Simulation summary

GGA-PBEsol gives rhombohedral LaAlO3 [R-3c] (+3% biaxial strain in the (11-20) plane) a static dielectric constant of 32.6. In experiments on unstrained LaAlO3 (perovskite, R-3c), the static permittivity is 23 (ceramic, at microwave frequency).